According to r²SCAN on HSE06 geometries, S on O's site in β-Ga2O3 (C2/m) (charge +3, spin 1/2, on the O site with 3 Ga at a mean 1.91 Å, about C1 symmetry, nucleus: Ga with 3 O at 1.78 to 1.81 Å and 1 S at 2.36 Å, 2.36 Å from the atom with the most spin) (remark: this charge is never the stable one; the isotropic part lacks core polarization; in a test radical the isotropic part was over 25% off the all-electron value) has an isotropic hf interaction constant a of ⁶⁹Ga of -28.9 MHz and an anisotropic part (A∥ − a$_{iso}$)/2 of the ⁶⁹Ga hyperfine interaction of -1.17 MHz.
According to DD-PBE0 on HSE06 geometries, a scandium–vacancy defect pair ($\mathrm{Sc_{Ga}}$–$\mathrm{V_{Ga}}$) in GaN (charge 0, spin 3/2, about Cs symmetry, nucleus: Ga with 4 N at 1.93 to 1.95 Å, 1.93 Å from the atom with the most spin, mean of 2 alike) (remark: the isotropic part lacks core polarization) has an isotropic hf interaction constant a of ⁶⁹Ga of -31.9 MHz and an anisotropic part (A∥ − a$_{iso}$)/2 of the ⁶⁹Ga hyperfine interaction of 0.24 MHz.
At the DD-PBE0 on HSE06 geometries level, a titanium-on-gallium substitution ($\mathrm{Ti_{Ga}}$) in GaP (charge 0, spin 1/2, about D2 symmetry, nucleus: Ga with 4 P at 2.35 to 2.36 Å, 3.89 Å from the atom with the most spin, mean of 4 alike) (remark: the isotropic part lacks core polarization) shows an isotropic hf interaction constant a of ⁶⁹Ga of 85.3 MHz and an anisotropic part (A∥ − a$_{iso}$)/2 of the ⁶⁹Ga hyperfine interaction of 2.71 MHz.
At the r²SCAN on HSE06 geometries level, a gallium–hydrogen defect pair ($\mathrm{Ga_{As}}$–$\mathrm{H_{i}}$) in GaAs (charge 0, spin 1/2, about Cs symmetry, nucleus: Ga with 4 As at 2.45 to 2.46 Å, 6.08 Å from the atom with the most spin) (remark: the isotropic part lacks core polarization; in a test radical the isotropic part was over 25% off the all-electron value) shows an isotropic hf interaction constant a of ⁶⁹Ga of 34.3 MHz and an anisotropic part (A∥ − a$_{iso}$)/2 of the ⁶⁹Ga hyperfine interaction of 7.62 MHz.